DFT results

B_C–S_C in 4H-carborundum in #186 (4H polytype, charge 0, spin 1/2, on the hexagonal site of C and the quasi-cubic site of C, about C1 symmetry, nucleus: Si with 3 C at 1.84 Å and 1 S at 2.28 Å, with the most spin) was studied in PBEsol on HSE06 geometries (remark: probably depends on the cell's size), where its N↑ − N↓ in the atom's Voronoi cell equals 0.166 electrons.
In_Hf–Nb_Hf in m-hafnium(IV) oxide (charge -1, spin 1/2, about C1 symmetry, nucleus: Hf with 7 O at 2.05 to 2.25 Å, 3.4 Å from the atom with the most spin) was studied in HSE, where its N↑ − N↓ in the atom's Voronoi cell equals 0.006 electrons and its d-orbital spin population in the atom's PAW sphere equals 0.006 electrons.